Simulation summary

## the gas-phase dissociative ionization e⁻ + TaF4(OiPr) → TaF3(OiPr) + F⁺ + 2 e⁻
PBE0-D3(BJ)//ωB97X-D3(BJ) results
remark: not checked against measurements
E_th (thermochemical, 0 K): 23.37 eV

## dipolar dissociation (DD) channel e⁻ + ReO₂H → O⁻ + [Re(O)H]⁺ + e⁻ (gas phase)
B2GP-PLYP-D3(BJ)//ωB97X-D3(BJ) results
remark: not checked against measurements; a ground state's spin is unsure
E_th (thermochemical, 0 K): 13.94 eV

## gas-phase dissociative ionization e⁻ + Sc(vinyl)Cl2 → ScCl2 + C2H3⁺ + 2 e⁻
PBE0-D3(BJ)//ωB97X-D3(BJ) results
remark: not checked against measurements
E_th (thermochemical, 0 K): 12.22 eV

## dissociative electron attachment to gas-phase Se(NH₂) giving Se⁻ + NH₂
r²SCAN-D4//ωB97X-D3(BJ) results
remark: not checked against measurements
E_th (thermochemical, 0 K): 0.68 eV

## the gas-phase dissociative ionization e⁻ + Mn(OAc) → Mn + OAc⁺ (rearranged) + 2 e⁻
ωB97M-V//ωB97X-D3(BJ) results
remark: not checked against measurements
E_th (thermochemical, 0 K): 11.17 eV

## gas-phase dissociative electron attachment e⁻ + Mg(vinyl)Cl → MgCl + C2H3⁻
CCSD(T)//ωB97X-D3(BJ) results
remark: not checked against measurements
E_th (thermochemical, 0 K): 2.41 eV

## dissociative (e,2e) ionization of gas-phase CH₂FCF₃ to CH₂F⁺ and neutral CF₃, parent molecule: 1,1,1,2-tetrafluoroethane
B2GP-PLYP-D3(BJ)//ωB97X-D3(BJ) results
remark: this method's mean absolute error is over its lab check's limit
E_th (thermochemical, 0 K): 13.05 eV

## the gas-phase dissociative ionization e⁻ + PdCl → Pd + Cl⁺ + 2 e⁻
PBE0-D3(BJ)//ωB97X-D3(BJ) results
remark: not checked against measurements
E_th (thermochemical, 0 K): 15.95 eV

## gas-phase ion-pair formation e⁻ + GaMe(OAc) → Ga(OAc)⁺ + CH3⁻ + e⁻
B2GP-PLYP-D3(BJ)//ωB97X-D3(BJ) results
remark: not checked against measurements
E_th (thermochemical, 0 K): 9.98 eV

## the gas-phase dissociative electron attachment e⁻ + FeH2 → FeH⁻ + H
CCSD(T)//ωB97X-D3(BJ) results
remark: not checked against measurements
E_th (thermochemical, 0 K): 2.07 eV

## electron-attachment-induced cleavage of vapor-phase SiH₂(NiPr₂) into neutral SiH(NiPr₂) and the atomic hydrogen anion
PBE0-D3(BJ)//ωB97X-D3(BJ) results
remark: not checked against measurements
E_th (thermochemical, 0 K): 1.62 eV

## dipolar dissociation (DD) channel e⁻ + CoBr(CO)₂ → Br⁻ + [Co(CO)₂]⁺ + e⁻ (gas phase)
PBE0-D3(BJ)//ωB97X-D3(BJ) results
remark: not checked against measurements
E_th (thermochemical, 0 K): 6.99 eV